{"formula": "Ti₇As₂S₂", "sg": "Imm2", "case": "Se-for-S substitution, 1 of 6 replaced", "xc": "r2SCAN", "substitution energy [eV]": 0.89}